Task: estimate the r²SCAN result for In₂Pd₆P (P6̄2m).
Answer: interband ε2 (3 eV) 9.0 and interband ε2 (5 eV) 6.3

Q: What does r²SCAN give for Ni₈SiP₂ (Immm)?
A: The field gradient Vzz (Si) is 2.16 ×10²¹ V/m², the field gradient's asymmetry (Si) is 0.19, the field gradient Vzz (P) is -1.35 ×10²¹ V/m² and the field gradient's asymmetry (P) is 0.74.

Q: What does r²SCAN give for Zr₃Si (P4₂/n)?
A: The bulk modulus is 117 GPa.

Task: estimate the r²SCAN shifted to the HSE06 gap result for GeAs₄S₈ (F4̄3m).
Answer: direct absorption at 589 nm 3.0 per μm and efficiency of an ideal solar cell 0.5 μm thick by direct absorption 13.6 %

Task: estimate the r²SCAN+rVV10 result for Au₃AgS₂ (R3̄m).
Answer: bulk modulus 47 GPa

Q: What does HSE give for C₁₄H₁₁Br₂N (P2₁)?
A: The computed least direct gap is 3.55 eV and the computed band gap with spin-orbit coupling is 3.53 eV.

Q: What does r²SCAN give for La5N4F (Immm)?
A: The elastic constant (C44) is 51.2 GPa, the elastic constant (C55) is 70.6 GPa and the elastic constant (C66) is 57.4 GPa.

Q: What does r²SCAN+rVV10 give for YbCaK₂P₂ (P4̄m2)?
A: The mean electron mass is 0.64 m_e.

Task: estimate the r²SCAN shifted to the HSE06 gap result for RhCuSe₂ (R3̄m).
Answer: computed onset above band gap 0.90 eV, onset of direct absorption at 10 per μm 1.97 eV, direct absorption at 589 nm 17 per μm and efficiency of an ideal solar cell 0.5 μm thick by direct absorption 10.6 %

Q: What does r²SCAN + spin-orbit coupling give for TiK₂F₈ (C2/m)?
A: The r2SCAN gap with the coupling is 3.74 eV.

Task: estimate the r²SCAN result for HfTiSbAs (P-6m2).
Answer: absorption of a small sphere in water (400 to 700 nm) 12 μm²/μm³ and absorption of a small sphere in water (700 to 1350 nm) 6.0 μm²/μm³

Task: estimate the r²SCAN result for Ti2WMoC3 (Cm).
Answer: states at the Fermi level per eV per atom of its element (Ti 3d) 0.32, states at the Fermi level per eV per atom of its element (W 5d) 0.60, states at the Fermi level per eV per atom of its element (Mo 4d) 0.74 and states at the Fermi level per eV per atom of its element (C 2p) 0.098

Task: estimate the HSE result for TbKSiS₄ (P2₁) (remark: 4f levels left out).
Answer: computed least direct gap 3.85 eV

Q: What does r²SCAN+U give for rruffite (Ca₂Cu(AsO₄)₂·2H₂O)?
A: The mean spins with what they induce (Cu) is 1 μB.

Task: estimate the r²SCAN result for InSbS₄ (Imma).
Answer: energy above hull 73 meV/atom, cohesive energy 3.17 eV/atom, density 4.20 g/cm³ and formation energy with spin-orbit coupling -0.375 eV/atom

Task: estimate the r²SCAN result for TiEu₂O₅ (Pnma).
Answer: nearest neighbours (Ti–O) 1.77 Å and nearest neighbours (Eu–O) 2.31 Å